formula; symmetry; system; method; remark; E_form(ε_biax = +2%) − E_form(ε_biax = 0), (001) plane, q = 0 [meV]
4H-SiC; P63mc; Be on Si's site next to P on C's site, in its lowest form at each charge; HSE06; "it may have changed its form; not checked against measurements"; -405